(010) surface of antipolar orthorhombic (Pbca) HfO2, long axis a, with water at a chemical potential of -1.0 eV from a free molecule's energy at 0 K, lowest termination found by r2SCAN+rVV10 (remark: not checked against measurements) => water coverage 4.0 H2O per nm²
(011) surface of non-polar orthorhombic (Pbcn) ZrO2, with water at a chemical potential of -1.0 eV from a free molecule's energy at 0 K, lowest termination found by r2SCAN+rVV10 (remark: not checked against measurements; the Pbcn crystal isn't quite a minimum) => water coverage 7.8 H2O per nm²